DFT results

| Formula | Symmetry | System | Method | Remark | Result |
|---|---|---|---|---|---|
| BaF2 | Fm-3m, #225 | fluorite structure, (111)[11-2] shear, other stress components relaxed | HSE06 on r2SCAN geometries | past the first instability in r2SCAN; on a coarse k-mesh that may miss the band edges | Eg at the highest stress reached with r2SCAN 7.27 eV |
| Si | Fd-3m, #227 | cleavage through a sheet of P on Si sites in the (111) plane, Γ_P = 7.8 nm⁻² (1 per primitive 2D cell), cell charge q = 0, cleaved between atomic planes spaced by 2.36 Å | r²SCAN | on a k-mesh that may miss the band edges | calculated band-gap energy at an unrelaxed cleavage opening of 2.2 Å 0.16 eV |
| GaN | P63mc, #186 | ordered alloy with B on 1 of 8 Ga sites, WZ structure, P3m1 Ga7BN8 cell, charge state q = 0, tension ∥ [0001], other σij = 0 | r²SCAN | on a coarse k-mesh that may miss the band edges | HOMO–LUMO gap at the maximum r2SCAN stress (zero if the dopant introduces carriers) 1.76 eV |
| InAs | F-43m, #216 | under (001)[100] shear, all other stress components relaxed | HSE06 on r2SCAN geometries | on a coarse k-mesh that may miss the band edges | Eg at the highest stress reached with r2SCAN 0.00 eV |
| CdSe | P63mc, #186 | wurtzite, (0001)[2-1-10] shear, all other stress components relaxed | r²SCAN | on a coarse k-mesh that may miss the band edges | Eg at the highest stress reached with r2SCAN 0.72 eV |
| AlN | P63mc | cleavage through a sheet of Se on N sites in the (10-10) plane, wurtzite structure, 1.62 Se per nm² or 1 per 4 primitive cells of the plane, neutral cell, cut between atomic planes 1.79 Å apart, with Al and N outermost on both sides | r²SCAN | on a k-mesh that may miss the band edges | calculated band-gap energy at an unrelaxed cleavage opening of 0.25 Å 0.61 eV; calculated band-gap energy at an unrelaxed cleavage opening of 0.45 Å 0.41 eV; calculated band-gap energy at an unrelaxed cleavage opening of 0.65 Å 0.20 eV; calculated band-gap energy at an unrelaxed cleavage opening of 0.9 Å 0.00 eV; calculated band-gap energy at an unrelaxed cleavage opening of 1.4 Å 0.00 eV; calculated band-gap energy at an unrelaxed cleavage opening of 2.2 Å 0.00 eV |